{"formula": "ZrSn2O6", "sg": "#29", "xc": "Boltzmann equation in the hybrid HSE06", "fractional contribution of the wave-like channel to κ_ph at T = 300 K (BTE, HSE06 force constants) [%]": 6.00, "κ_ph anisotropy ratio (max/min, 300 K, HSE06-BTE)": 1.27, "smallest eigenvalue of κ_lat (HSE06, phonon BTE, T = 300 K) [W m⁻¹ K⁻¹]": 11.15, "average fractional linewidth Γ/ω at T = 300 K from the HSE06 phonon BTE [%]": 1.10, "average lattice thermal conductivity at 300 K (HSE06) [W m⁻¹ K⁻¹]": 12.5}
{"formula": "Mg3V2O8", "sg": "#166", "xc": "Boltzmann equation in the hybrid HSE06", "fractional contribution of the wave-like channel to κ_ph at T = 300 K (BTE, HSE06 force constants) [%]": 7.14, "κ_ph anisotropy ratio (max/min, 300 K, HSE06-BTE)": 1.29, "smallest eigenvalue of the HSE06 κ_l tensor at 300 K [W m⁻¹ K⁻¹]": 6.50, "average fractional linewidth Γ/ω at T = 300 K from the HSE06 phonon BTE [%]": 1.88, "mean phonon thermal conductivity at 300 K from Boltzmann transport with the HSE06 hybrid functional [W m⁻¹ K⁻¹]": 7.14}
{"formula": "Hf(CN2)2", "sg": "#60", "xc": "Boltzmann equation in the hybrid HSE06", "fractional contribution of the wave-like channel to κ_ph at T = 300 K (BTE, HSE06 force constants) [%]": 16.00, "κ_ph anisotropy ratio (max/min, 300 K, HSE06-BTE)": 1.64, "smallest eigenvalue of the HSE06 κ_l tensor at 300 K [W m⁻¹ K⁻¹]": 1.80, "average fractional linewidth Γ/ω at T = 300 K from the HSE06 phonon BTE [%]": 3.50, "mean phonon thermal conductivity at 300 K from Boltzmann transport with the HSE06 hybrid functional [W m⁻¹ K⁻¹]": 2.23}
{"formula": "Be2AlPN4", "sg": "#31", "xc": "Boltzmann equation in the hybrid HSE06", "fractional contribution of the wave-like channel to κ_ph at T = 300 K (BTE, HSE06 force constants) [%]": 0.20, "κ_ph anisotropy ratio (max/min, 300 K, HSE06-BTE)": 1.35, "smallest eigenvalue of κ_lat (HSE06, phonon BTE, T = 300 K) [W m⁻¹ K⁻¹]": 86.27, "average fractional linewidth Γ/ω at T = 300 K from the HSE06 phonon BTE [%]": 0.22, "average lattice thermal conductivity at 300 K (HSE06) [W m⁻¹ K⁻¹]": 103.6}